Computed values

According to CCSD(T)//ωB97X-D3(BJ), the gas-phase dissociative electron attachment e⁻ + PH2Me → PH2⁻ + CH3 (remark: not checked against measurements) has a thermochemical threshold energy at 0 K of 1.76 eV.

According to ωB97M-V//ωB97X-D3(BJ), the gas-phase ion-pair formation e⁻ + SiFClI → SiFCl⁺ + I⁻ + e⁻ (remark: not checked against measurements) has a thermochemical threshold energy at 0 K of 8.26 eV.

According to r2SCAN-D4//ωB97X-D3(BJ), the gas-phase dissociative electron attachment e⁻ + ZnH(OtBu) → Zn(OtBu)⁻ + H (remark: not checked against measurements) has a thermochemical threshold energy at 0 K of 1.76 eV.

According to CCSD(T)//ωB97X-D3(BJ), the gas-phase dissociative electron attachment e⁻ + GeF2Br2 → GeF2Br⁻ + Br (remark: not checked against measurements) has a thermochemical threshold energy at 0 K of -0.50 eV.

At the r2SCAN-D4//ωB97X-D3(BJ) level, the reaction HfF<sub>2</sub>(NH<sub>3</sub>)(g) + e⁻ → HfF(NH<sub>3</sub>)⁺(g) + F⁻(g) + e⁻ (remark: not checked against measurements; the spin-orbit correction may lower a closed shell slightly too much) shows a thermochemical threshold energy at 0 K of 9.35 eV.

At the r2SCAN-D4//ωB97X-D3(BJ) level, the gas-phase dissociative electron attachment e⁻ + ZnMeBr → ZnBr + CH3⁻ (remark: not checked against measurements) shows a thermochemical threshold energy at 0 K of 3.07 eV.

At the PBE0-D3(BJ)//ωB97X-D3(BJ) level, the gas-phase dissociative ionization e⁻ + n-Si4H10 → SiH3SiHSiH2SiH3 + H⁺ + 2 e⁻ (parent molecule: tetrasilane) (remark: not checked against measurements) shows a thermochemical threshold energy at 0 K of 17.09 eV.

According to ωB97M-V//ωB97X-D3(BJ), the gas-phase dissociative ionization e⁻ + NHMe → CH2=NH + H⁺ + 2 e⁻ (parent molecule: methylaminyl radical) (remark: not checked against measurements) has a thermochemical threshold energy at 0 K of 14.78 eV.

According to ωB97M-V//ωB97X-D3(BJ), dissociative electron attachment to gas-phase TaF<sub>3</sub>(NH<sub>2</sub>) yielding F⁻ and TaF<sub>2</sub>(NH<sub>2</sub>) (remark: not checked against measurements) has a thermochemical threshold energy at 0 K of 2.39 eV.

At the CCSD(T)//ωB97X-D3(BJ) level, dissociative electron capture by gaseous ZrOCl to give ZrO⁻ and atomic chlorine (remark: not checked against measurements; some of this molecule's thresholds have a large triples correction) shows a thermochemical threshold energy at 0 K of 3.53 eV.

At the ωB97M-V//ωB97X-D3(BJ) level, the gas-phase dissociative electron attachment e⁻ + SnMe3(SiMe3) → SnMe2(SiMe3)⁻ + CH3 (remark: not checked against measurements) shows a thermochemical threshold energy at 0 K of 1.26 eV.

At the PBE0-D3(BJ)//ωB97X-D3(BJ) level, the gas-phase ion-pair formation e⁻ + LaMe → La⁺ + CH3⁻ + e⁻ (remark: not checked against measurements; an atom's spin-orbit lowering may be too small) shows a thermochemical threshold energy at 0 K of 8.19 eV.